Calculated properties

At the MACE-MPA-0 (machine-learned potential) level, Np2Pt2Tl intermetallic (space group P4/mbm) (remark: not the ground state) shows a formation enthalpy of -0.37 eV per atom. According to r²SCAN, InCuSe (indium copper selenide) (space group R-3m) has a formation enthalpy of -0.02 eV per atom. At the AM05 level, Sr2RhPtSi2 (strontium rhodium platinum silicide) (space group P-4m2) (remark: doubtful: it includes the strain energy of another functional's geometry) shows a formation enthalpy of -0.77 eV per atom. According to SCAN+rVV10, Zn2Al2S2Se3 (space group P-3m1) has a formation enthalpy of -0.88 eV per atom.